Crystal; Symmetry; Case; Theory; Remark; Isotropic ⁷⁷Se hyperfine coupling a [MHz]; Axial ⁷⁷Se hyperfine coupling b (A∥ = a + 2b) [MHz]
diamond cubic Si; Fd-3m; complex of substitutional selenium and substitutional selenium, charge +1, spin 1/2, about D3d symmetry, nucleus: Se with 3 Si at 2.40 Å, part of the defect, 2.4 Å from the atom with the most spin, mean of 2 alike; DD-PBE0 on HSE06 geometries; "probably depends on the cell's size; sensitive to the k-mesh; the isotropic part lacks core polarization"; 571; 3.88